DFT results

DFT (r2SCAN) run on Sr4ZrTi3O12 (P4/mmm) finished: in-plane (ab) hole effective mass = 2.1 m₀, hole eff. mass (c direction) = 2.9 m₀
DFT (r2SCAN) run on orthorhombic MgB12C2 finished: 44 component of the elastic stiffness tensor in Voigt notation = 179 GPa, 55 component of the elastic stiffness tensor in Voigt notation = 291 GPa, 66 component of the elastic stiffness tensor in Voigt notation = 187 GPa
r²SCAN+U run on CaMn2(P2O7)2 (P1) finished: 45 component of the elastic stiffness tensor in Voigt notation = 0.4 GPa, 46 component of the elastic stiffness tensor in Voigt notation = 2.2 GPa, 56 component of the elastic stiffness tensor in Voigt notation = -6.2 GPa
DFT (r2SCAN) run on dipotassium yttrium pentafluoride (K2YF5) (Pnma) finished: conduction-band effective mass along a = 0.56 m₀, effective mass of electrons along the crystallographic c axis = 0.57 m₀, m_e* along b = 0.57 m₀
DFT (r2SCAN) run on HfZrPd2Sn2 (Pm) finished: m_e* along b = 0.56 m₀, m_n* at 19° to the bc-plane normal = 0.57 m₀, m_e* at 19° from c = 0.58 m₀
r²SCAN+rVV10 run on Y3In3TiS8 (R-3m) finished: formation enthalpy = -1.58 eV per atom
DFT (r2SCAN) run on Pd4Cu3As (I4/mmm) finished: reflectivity at 450 nm = 52 %, reflectivity at 550 nm = 62 %, reflectivity at 633 nm = 64 %, reflectivity at 650 nm = 63 %
DFT (r2SCAN) run on Y4SiS3 (I4/mmm) (remark: metallic, and in good metals electrons carry most of the heat) finished: ratio of bulk modulus to shear modulus = 1.50, speed of longitudinal sound waves = 6.11 km s⁻¹, speed of sound (transverse waves) = 3.63 km s⁻¹, average acoustic velocity = 4.02 km s⁻¹, Debye temperature θ_D = 426 K, amorphous limit of the lattice thermal conductivity = 0.94 W/m·K
DFT (r2SCAN) run on Rh5IrPd2 (I4/mmm), 193Ir Mössbauer spectrum finished: chemical isomer shift of Ir relative to iridium metal = 0.81 mm/s
DFT (r2SCAN) run on CaCoIr (Imma) finished: number of electrons in occupied 3d states per Co atom = 7.8, E_F-referenced center of mass of the occupied Co 3d partial DOS = -2.43 eV, number of electrons in occupied 5d states per Ir atom = 8.3, E_F-referenced center of mass of the occupied Ir 5d partial DOS = -2.79 eV
hybrid DFT (HSE06) run on C20H28Na2O26Zn (C2/m) finished: theoretical E_g (direct) = 3.56 eV, theoretical band gap with SOC = 3.56 eV
DFT (r2SCAN) run on AgGeSbO5 (C2/c) finished: elastic shear modulus = 43.1 GPa, elastic modulus (E) = 115 GPa, transverse contraction ratio = 0.34, density ρ = 6.24 g/cm^3, B = 110 GPa, A_U = 3.7